1. F-terminated Si(100)-(2×1), one F per dimer atom, etch step (*Si)2(*SiF)Si• + COF2(g) → (*Si)2(*SiF)SiF + COF(g) (the dangling bond taking F from COF2), 1.18 nm^2 surface supercell: HSE06-D3(BJ)//r²SCAN+rVV10 with a CCSD(T) cluster correction (remark: not checked against measurements) adsorption energy before reaction (negative if bound) -0.35 eV, reaction energy (from the separated reactants to the separated products) -0.47 eV, reaction energy (from the separated reactants to the adsorbed products, before desorption) -0.77 eV, desorption energy of the gaseous product 0.30 eV
2. α-cristobalite SiO2(101) with 4.9 single silanols per nm², reaction O-Hf(MeCp)2(OMe)* + H2O → O-Hf(MeCp)2(OH)* + MeOH (co-reactant's ligand exchange; following O-H* + Hf(MeCp)2Me(OMe) → O-Hf(MeCp)2(OMe)* + CH4; the grafted Hf is bonded to one O of the surface), 1.63 nm² cell: rev-vdW-DF2//r²SCAN+rVV10 (remark: not checked against measurements) adsorption energy before reaction (negative if bound) -0.70 eV, reaction energy (from the separated reactants to the separated products) 0.06 eV, reaction energy (from the separated reactants to the separated products, at the best site found) -0.07 eV, reaction energy (from the separated reactants to the adsorbed products, before desorption) -0.05 eV, desorption energy of the gaseous product 0.11 eV